Computed values

Formula  Symmetry  Theory  Computed VBM–CBM gap [eV]
monoclinic Al$_2$Ga$_3$Ag$_3$  C2/m, monoclinic  r²SCAN  0.00